DFT results

Crystal  Space group  Case  Functional  Calculated minimum direct band gap [eV]
La2O2Te  I4/mmm  on the r2SCAN structure  evGW0  4.26
orthorhombic CaSnO3 (calcium stannate)  Pnma, no. 62  -  HSEsol  4.50